PBE+D3(BJ) run on TiSnS2Se2 [P2/m], Nb substituting for Sn, 1 in 4 finished: electronic density of states near the Fermi level (within about 0.4 eV) = 0.318 states/eV per atom
GGA-PBEsol run on SrGa2Al2 [Imm2], neutral Ga interstitial, 25-atom cell finished: electronic density of states near the Fermi level (within about 0.4 eV) = 0.308 states/eV per atom
PBE+D3(BJ) run on α-tin(II) oxide [P4/nmm, tetragonal] finished: electronic density of states near the Fermi level (within about 0.4 eV) = 0.044 states/eV per atom
r²SCAN run on ordered Sn0.25Ge0.75 [P3m1, trigonal], neutral vacant Sn site (site 2 of 2), 32 atoms per supercell (remark: doubtful) finished: electronic density of states near the Fermi level (within about 0.4 eV) = 0.219 states/eV per atom
GGA-PBE run on TiNbAl6 [C2/m], neutral Al vacancy (next to 8 Al, 3 Nb and 1 Ti), 24-atom cell finished: electronic density of states near the Fermi level (within about 0.4 eV) = 0.505 states/eV per atom
PBE+D3(BJ) run on 1T-tantalum(IV) selenide, P on the Se site, 25% P doping, -2.25% biaxial strain in the (0001) plane finished: electronic density of states near the Fermi level (within about 0.4 eV) = 0.432 states/eV per atom
revTPSS run on FeSiAs [F-43m, cubic], neutral antisite As on the Si sublattice, 24 atoms per supercell finished: electronic density of states near the Fermi level (within about 0.4 eV) = 0.603 states/eV per atom
GGA-PBE run on Nb4PbCaBa2O12 [I4/mmm, tetragonal] finished: electronic density of states near the Fermi level (within about 0.4 eV) = 0.266 states/eV per atom
revPBE run on Ga3PAsSb [P3m1, trigonal], Hg on the Ga site (next to 1 As and 3 Sb), 1/12 substitution finished: electronic density of states near the Fermi level (within about 0.4 eV) = 0.107 states/eV per atom
GGA-PBE run on Ni2Co2Zr3Si5 [Pmm2, orthorhombic], Fe on the Co site (next to 6 Si and 2 Zr), 1/4 substitution (remark: doubtful: the average over energy may be far from the value at the Fermi level itself, and can even change the other way) finished: electronic density of states near the Fermi level (within about 0.4 eV) = 0.400 states/eV per atom
optB88-vdW run on Ta3MoSe8 [P1] (remark: doubtful) finished: electronic density of states near the Fermi level (within about 0.4 eV) = 0.576 states/eV per atom
r²SCAN run on Sr2Pt5Cd5 [Amm2] finished: electronic density of states near the Fermi level (within about 0.4 eV) = 0.390 states/eV per atom
MS2 run on Ta2HfC3 [P-3m1, trigonal] finished: electronic density of states near the Fermi level (within about 0.4 eV) = 0.255 states/eV per atom
GGA-PBE run on Co2BaP2O8 [R-3, rhombohedral] (remark: doubtful) finished: electronic density of states near the Fermi level (within about 0.4 eV) = 0.314 states/eV per atom, spin polarization P close to the Fermi level = -99.63 %
optB88-vdW run on TiTaAl4 [Amm2], neutral H interstitial, 36-atom cell finished: electronic density of states near the Fermi level (within about 0.4 eV) = 0.438 states/eV per atom
r²SCAN run on Ti8C5 [R-3m, rhombohedral], neutral vacant C site (site 3 of 3), 26 atoms per supercell finished: electronic density of states near the Fermi level (within about 0.4 eV) = 0.554 states/eV per atom
GGA-PBE run on Ti3B2Si [P63/mmc], N substituting for B, 8.33% N finished: electronic density of states near the Fermi level (within about 0.4 eV) = 0.537 states/eV per atom
GGA-PBEsol run on PtRu3 [Pm-3m, cubic], neutral antisite Ru on the Pt sublattice, 32 atoms per supercell finished: electronic density of states near the Fermi level (within about 0.4 eV) = 1.031 states/eV per atom
DFT-LDA run on KTiSn2O6 [Amm2] finished: electronic density of states near the Fermi level (within about 0.4 eV) = 0.179 states/eV per atom
r²SCAN run on AlCuNb2 [Pmmm, orthorhombic], Zn on the Cu site, 25% Zn doping, +1% biaxial strain in the (001) plane ({100} in the parent tetragonal cell) finished: electronic density of states near the Fermi level (within about 0.4 eV) = 0.546 states/eV per atom
GGA-PBE run on ordered Hf2Al0.5Ga0.5 [I422, tetragonal] finished: electronic density of states near the Fermi level (within about 0.4 eV) = 0.964 states/eV per atom, mixing enthalpy with respect to I4/mcm Hf2Ga and I4/mcm Hf2Al = -3.244 meV atom⁻¹
DFT-LDA run on Co2LaGe2 [I4/mmm, tetragonal], Bi on the Ge site, doped with 25% bismuth finished: electronic density of states near the Fermi level (within about 0.4 eV) = 0.931 states/eV per atom, spin polarization P close to the Fermi level = -4.75 %, net μ_spin per cell = 2.97 Bohr magnetons, largest single-site spin moment (m_max) = 0.703 Bohr magnetons
r²SCAN run on Sn2Au4K [I4/mcm, tetragonal], Na on the K site, 1/4 substitution finished: electronic density of states near the Fermi level (within about 0.4 eV) = 0.336 states/eV per atom
PBE+D3(BJ) run on Si5C3Ge2 [I-4m2] finished: electronic density of states near the Fermi level (within about 0.4 eV) = 0.208 states/eV per atom
r²SCAN run on Al5GaTi6 [C2/m, monoclinic] finished: electronic density of states near the Fermi level (within about 0.4 eV) = 0.761 states/eV per atom
rev-vdW-DF2 run on ordered Ta0.5Nb0.5S2 [P63/mmc, hexagonal], neutral vacant Ta site, 36 atoms per supercell finished: electronic density of states near the Fermi level (within about 0.4 eV) = 0.525 states/eV per atom
rev-vdW-DF2 run on WTaS4 [P-6m2, hexagonal] finished: electronic density of states near the Fermi level (within about 0.4 eV) = 0.337 states/eV per atom
GGA-PBEsol run on δ′-niobium(III) nitride, Cl on the N site, 1/18 substitution finished: electronic density of states near the Fermi level (within about 0.4 eV) = 0.243 states/eV per atom
GGA-PBE run on Sc3P2 [P4/m, tetragonal], As on the P site (8-fold site), doped with 12.5% arsenic finished: electronic density of states near the Fermi level (within about 0.4 eV) = 0.845 states/eV per atom
DFT-LDA run on double perovskite IrCaBa2O6 (remark: doubtful) finished: electronic density of states near the Fermi level (within about 0.4 eV) = 0.624 states/eV per atom
PBE+D3(BJ) run on W2Nb2S5Se3 [P3m1, trigonal], Bi on the Se site (site 2 of 3), 1/9 substitution finished: electronic density of states near the Fermi level (within about 0.4 eV) = 0.373 states/eV per atom
GGA-PBE run on hafnium(III) nitride [I4/mmm, tetragonal], ε_biaxial = -1%, strain plane (001) finished: electronic density of states near the Fermi level (within about 0.4 eV) = 0.280 states/eV per atom